At the DFT-HSE06 level, Cu incorporated on the Si sublattice (Cu(Si)) in beta-silicon carbide (in its lowest form at each charge) (remark: the spin is unsure; not checked against measurements) shows a variation in defect formation energy with Fermi level at the top of the valence band, charge state -1, isotropic volume change of -1.5% of 84 meV, a variation in defect formation energy with Fermi level at the top of the valence band, charge state -1, isotropic volume change of +1.5% of -84 meV, a formation energy relative to the unstrained crystal at -2% biaxial strain in the (001) plane, most stable orientation, defect charge -1, Fermi energy at the valence band edge of -102 meV, a formation energy relative to the unstrained crystal at +2% biaxial strain in the (001) plane, most stable orientation, defect charge -1, Fermi energy at the valence band edge of -391 meV and a strain-induced shift in formation energy for the lowest-energy defect orientation, uniaxial stress along [110], -1% strain, q = -1, E_F = E_VBM of -63 meV.